First-principles data

According to PBEsol (partly with r2SCAN force constants) + T-matrix and Boltzmann transport, the point defect Li_Si in β-silicon carbide (1 × 10^20 defects per cm^3, each with charge -1 and 2 unpaired electrons, no phonon scattering by free carriers) (remark: the same calculation in r2SCAN missed its lab check on dopants that give free carriers; the defect's scattering is probably a little low; leaves out scattering by the defect's spin or reorientation; rough, as its electronic state depends on the k-points; sensitive to a small gap between the defect's levels) has a defect contribution to the mean phonon scattering rate at 2 THz of 0.61 ns⁻¹, a defect contribution to the mean phonon scattering rate at 3 THz of 3.3 ns⁻¹, a defect contribution to the mean phonon scattering rate at 4 THz of 12 ns⁻¹, a defect contribution to the mean phonon scattering rate at 6 THz of 74 ns⁻¹, a defect contribution to the mean phonon scattering rate at 8 THz of 130 ns⁻¹ and a defect contribution to the mean phonon scattering rate at 12 THz of 110 ns⁻¹.